Simulation summary

According to DFT (r2SCAN), Ca2Ge3O8 (space group C2/m) (remark: without LO-TO splitting) has a highest zone-center phonon frequency of 710 cm⁻¹.
At the r2SCAN+rVV10 level, In4SnGeSe8 (space group R3m) (remark: has imaginary modes; without LO-TO splitting) shows a highest zone-center phonon frequency of 191 cm⁻¹.
At the r2SCAN+rVV10 level, gallium oxychloride (GaOCl) (space group Pmmn) (remark: without LO-TO splitting) shows a highest zone-center phonon frequency of 748 cm⁻¹.
According to DFT (r2SCAN), Sr3In(BO3)3 (space group R-3) (remark: without LO-TO splitting) has a highest zone-center phonon frequency of 1316 cm⁻¹.
According to DFT (r2SCAN), MgAlCrS4 (space group Imma) (remark: without LO-TO splitting) has a highest zone-center phonon frequency of 407 cm⁻¹.
According to DFT (r2SCAN), YCuOS (space group P4/nmm) (remark: without LO-TO splitting) has a highest zone-center phonon frequency of 552 cm⁻¹.
At the DFT (r2SCAN) level, Ca3Si2O6(OH)2·2H2O (space group Cc) (remark: without LO-TO splitting) shows a highest zone-center phonon frequency of 3458 cm⁻¹.
According to DFT (r2SCAN), Ag3TiF7 (space group R3m) (remark: without LO-TO splitting) has a highest zone-center phonon frequency of 548 cm⁻¹.
According to DFT (r2SCAN), CdZn3O4 (space group Pmn2_1) (remark: without LO-TO splitting) has a highest zone-center phonon frequency of 547 cm⁻¹.
According to DFT (r2SCAN), CuAuIn2S4 (space group Fmm2) (remark: without LO-TO splitting) has a highest zone-center phonon frequency of 352 cm⁻¹.
At the DFT (r2SCAN) level, Mg3ZnS4 (space group P-43m) (remark: without LO-TO splitting) shows a highest zone-center phonon frequency of 345 cm⁻¹.
At the r2SCAN+U level, LiCaCoF6 (space group C2/c) (remark: has imaginary modes; without LO-TO splitting) shows a highest zone-center phonon frequency of 595 cm⁻¹.